DFT results

* initially bare bixbyite Y2O3(111) surface at an adsorbed HCl coverage of 9.3 nm⁻², 1.94 nm² supercell: HSE06//r²SCAN+rVV10 (remark: a rebuilt layer, which a real surface needn't reach) LUMO level of the upper half of the slab relative to vacuum -2.32 eV